DFT results

compound & symmetry & system & functional & remark & result \\
\hline
Cr3C2 & Cmcm & W substituting for Cr (site 1 of 2), 1 in 18 & PBEsol & - & electronic density of states near the Fermi level (within about 0.4 eV) 0.741 states/eV per atom \\
Rb2K2Cd2SnSi & Amm2 & - & r2SCAN & - & mean Si–neighbor distance (2 nearest neighbors) 2.554 Å \\
Ta2WVS8 & P-6m2 & niobium replacing tantalum (Nb_Ta), site fraction 1/6 & rVV10 & - & electronic density of states near the Fermi level (within about 0.4 eV) 0.444 states/eV per atom; spin polarization P close to the Fermi level -12.24 %; highest spin magnetic moment among all atomic sites 0.866 μB \\
Pt2Ni8Ga & C2/m & - & PET-OMat-S (machine-learned potential) & - & ΔE_f -0.1 eV per atom \\
anatase HfO2 & I41/amd & (110) surface, 5.6 Å film & PET-MAD-S 1.6 (machine-learned potential) & - & γ_surf 1.7 J m-2 \\
(001) Ta2W surface & I4/mmm & thickness t = 9.8 Å & r2SCAN+SOC & - & theoretical VBM–CBM gap 0.0 eV \\
Fe3CoNi & P4mm & - & PBEsol & without LO-TO splitting & maximum zone-center phonon frequency (no LO-TO splitting) 325 cm⁻¹ \\
SiBiTe3 & R-3 & atomically thin sheet, 2L & rVV10 & - & VBM depth below vacuum 5.2 eV \\
wilkmanite (Ni3Se4) & - & (001) surface plane, thickness t = 15.8 Å & r2SCAN & - & γ_surf 0.9 J m-2 \\
Sr2Sb2Te & - & (101)-cut slab, slab thickness of about 12 Å, surface indexed in the ordered cell & PBEsol & - & electronic density of states near the Fermi level (within about 0.2 eV) 0.116 states/eV per atom \\
Hf5ZrZn2P2 & Cm & - & BLYP & doubtful: it includes the strain energy of another functional's geometry & ΔH_mix relative to Zr3ZnP (Cmcm) and Hf3ZnP (Cmcm) 1.113 meV per atom \\
Ba3FeC4 & P-1 & - & PBEsol & - & cell parameter a 3.959 Å; lattice parameter b 4.794 Å; c lattice constant 8.754 Å; volumetric mass density 5.356 g/cm3; average nearest-neighbor distance ⟨d_NN⟩ 1.960 Å; mean Fe–neighbor distance (2 nearest neighbors) 1.847 Å \\